LaNbO4 (space group P2/c, monoclinic) (evaluated at temperature T = 600 K) was studied in DFT-r2SCAN, where its frequency below which heat is carried in 100 nm grains (50%) equals 87 cm-1 and its frequency below which heat is carried in 100 nm grains (90%) equals 549 cm-1.

CdMgO2 (space group I-42d, tetragonal) was studied in DFT-r2SCAN, where its largest longitudinal e equals 0.95 C/m², its largest longitudinal d equals 8.9 pC/N, its largest shear d equals 17.2 pC/N, its size of hydrostatic d equals 0.0 pC/N, its largest longitudinal g equals 110 mV m/N and its largest thickness coupling k2 equals 6.5 %.

half-Heusler HfPtSn was studied in DFT-r2SCAN (remark: signs depend on the cell's orientation), where its second-harmonic coefficient (d14) equals -68.8 pm/V.

Within r2SCAN and HSE06, F5Pd2Rb (space group Imma, orthorhombic) is found to have a highest polar longitudinal frequency of 574 cm-1.

Nd3MnGaS7 (space group P63) (at 600 K) was studied in DFT-r2SCAN, where its cubic forces at classical thermal displacements percent of harmonic equals 25, its four phonon percent of heat carrying phonons scattering equals 8 and its tunnelling percent of conductivity equals 27.

Within DFT-r2SCAN, PtSSi (space group Pca2_1, orthorhombic) (evaluated at temperature T = 600 K) is found to have a frequency below which heat is carried in 100 nm grains (50%) of 85 cm-1 and a frequency below which heat is carried in 100 nm grains (90%) of 140 cm-1.

Ga2GeO4F2 (space group Pnma) (at 300 K) was studied in DFT-r2SCAN, where its lattice thermal conductivity equals 12 W/(m K), its isotopically pure lattice thermal conductivity equals 12 W/(m K), its lattice thermal conductivity in 100 nm grains equals 6.2 W/(m K), its lattice thermal diffusivity equals 4.4 mm²/s, its isochoric heat capacity equals 2.81 MJ/(m³ K) and its heat capacity weighted anharmonic linewidth percent of frequency equals 1.3.

Within r2SCAN+rVV10, SrLaAgTe2Se (space group Cmcm) (remark: without LO-TO splitting) is found to have a top optical phonon of 155 cm-1.